Computed values

Formula, Space group, Theory, Remark, Highest optical phonon frequency at Γ [cm^-1]
Ta5NbN6, "P-62m, No. 189", PET-OMat-S (machine-learned potential), without LO-TO splitting, 673